Y2BiF11 (space group Ibam) by r2SCAN with spin–orbit coupling -> valence spin splitting 0.00 meV, valence spin splitting coefficient α 0.00 eV Å, conduction spin splitting 0.00 meV, conduction spin splitting coefficient α 0.00 eV Å
RbLaTiS4 (space group P21/m) by r2SCAN with spin–orbit coupling -> valence spin splitting 0.00 meV, valence spin splitting coefficient α 0.00 eV Å, conduction spin splitting 0.00 meV, conduction spin splitting coefficient α 0.00 eV Å
Ag2BeBr4 (space group I-42m) by r2SCAN with spin–orbit coupling -> valence spin splitting 7 meV, valence spin splitting coefficient α 0.15 eV Å, conduction spin splitting 0.00 meV
C22H22N4 (space group P-1) by r2SCAN with spin–orbit coupling -> valence spin splitting 0.00 meV, valence spin splitting coefficient α 0.00 eV Å, conduction spin splitting 0.00 meV, conduction spin splitting coefficient α 0.00 eV Å
Mg3H5F (space group P2/m) by r2SCAN with spin–orbit coupling -> valence spin splitting 0.00 meV, valence spin splitting coefficient α 0.00 eV Å, conduction spin splitting 0.00 meV, conduction spin splitting coefficient α 0.00 eV Å
C7H4CuNS2 (space group I-4) by r2SCAN with spin–orbit coupling -> valence spin splitting 0.00 meV, conduction spin splitting 0.00 meV
Ag3SbI2F6 (space group C2/m) by r2SCAN with spin–orbit coupling -> valence spin splitting 0.00 meV, valence spin splitting coefficient α 0.00 eV Å, conduction spin splitting 0.00 meV, conduction spin splitting coefficient α 0.00 eV Å
Rb2SnI2Br4 (space group I4/m) by r2SCAN with spin–orbit coupling -> valence spin splitting 0.00 meV, valence spin splitting coefficient α 0.00 eV Å, conduction spin splitting 0.00 meV, conduction spin splitting coefficient α 0.00 eV Å
LiBaYO3 (space group Cmcm) by r2SCAN with spin–orbit coupling -> valence spin splitting 0.00 meV, valence spin splitting coefficient α 0.00 eV Å, conduction spin splitting 0.00 meV, conduction spin splitting coefficient α 0.00 eV Å
LiBC (space group P63/mmc) by r2SCAN with spin–orbit coupling -> valence spin splitting 0.00 meV, valence spin splitting coefficient α 0.00 eV Å, conduction spin splitting 0.00 meV, conduction spin splitting coefficient α 0.00 eV Å
P2TeO7 (space group P-1) by r2SCAN with spin–orbit coupling -> valence spin splitting 0.00 meV, valence spin splitting coefficient α 0.00 eV Å, conduction spin splitting 0.00 meV, conduction spin splitting coefficient α 0.00 eV Å
BaLaAgS3 (space group Pnma) by r2SCAN with spin–orbit coupling -> valence spin splitting 0.00 meV, valence spin splitting coefficient α 0.00 eV Å, conduction spin splitting 0.00 meV, conduction spin splitting coefficient α 0.00 eV Å
BeSb2O6 (space group P42/mnm) by r2SCAN with spin–orbit coupling -> valence spin splitting 0.00 meV, valence spin splitting coefficient α 0.00 eV Å, conduction spin splitting 0.00 meV, conduction spin splitting coefficient α 0.00 eV Å
Pb2TeO5 (space group C2/c) by r2SCAN with spin–orbit coupling -> valence spin splitting 0.00 meV, valence spin splitting coefficient α 0.00 eV Å, conduction spin splitting 0.00 meV, conduction spin splitting coefficient α 0.00 eV Å
RbCoZnH6 (space group P312) by r2SCAN with spin–orbit coupling -> valence spin splitting 38 meV, conduction spin splitting 2 meV
C7H6Cl2O3S (space group P-1) by r2SCAN with spin–orbit coupling -> valence spin splitting 0.00 meV, valence spin splitting coefficient α 0.00 eV Å, conduction spin splitting 0.00 meV, conduction spin splitting coefficient α 0.00 eV Å
Ca2Bi (space group I4/mmm) by r2SCAN with spin–orbit coupling -> valence spin splitting 0.00 meV, valence spin splitting coefficient α 0.00 eV Å, conduction spin splitting 0.00 meV, conduction spin splitting coefficient α 0.00 eV Å
KTlAl2Cl8 (space group R-3) by r2SCAN with spin–orbit coupling -> valence spin splitting 0.00 meV, valence spin splitting coefficient α 0.00 eV Å, conduction spin splitting 0.00 meV, conduction spin splitting coefficient α 0.00 eV Å
SrZnOS (space group Cmc21) by r2SCAN with spin–orbit coupling -> valence spin splitting 0.00 meV, conduction spin splitting 0.00 meV
C11H14N4 (space group P-1) by r2SCAN with spin–orbit coupling -> valence spin splitting 0.00 meV, valence spin splitting coefficient α 0.00 eV Å, conduction spin splitting 0.00 meV, conduction spin splitting coefficient α 0.00 eV Å
Ca2ScGaTe5 (space group Cmc21) by r2SCAN with spin–orbit coupling -> valence spin splitting 0.00 meV, valence spin splitting coefficient α 0.09 eV Å, conduction spin splitting 4 meV, conduction spin splitting coefficient α 0.35 eV Å
HgBr2 (space group Cmc21) by r2SCAN with spin–orbit coupling -> valence spin splitting 0.00 meV, conduction spin splitting 0.00 meV
K3Bi2InS6 (space group C2/m) by r2SCAN with spin–orbit coupling -> valence spin splitting 0.00 meV, valence spin splitting coefficient α 0.00 eV Å, conduction spin splitting 0.00 meV, conduction spin splitting coefficient α 0.00 eV Å
SrIn2Se4 (space group Fddd) by r2SCAN with spin–orbit coupling -> valence spin splitting 0.00 meV, valence spin splitting coefficient α 0.00 eV Å, conduction spin splitting 0.00 meV, conduction spin splitting coefficient α 0.00 eV Å